PET-OMat-S (machine-learned potential) run on W2IrNi (Pmmm) finished: V/N = 14.4 Å^3/atom
HISS run on Cu2Ni4IrCo (I4/mmm, tetragonal) (remark: doubtful: it relaxed to a cell whose proportions differ from the given one's by over 8%) finished: total magnetic moment per atom = 0.88 μ_B/atom
MS2 run on GaHf2Si3 (R-3m, rhombohedral) finished: DOS within ~0.2 eV of EF = 0.482 states/eV per atom
BEEF-vdW run on ordered Ti0.5Hf0.5VN2 (P3m1, trigonal) finished: DOS within ~0.2 eV of EF = 0.600 states/eV per atom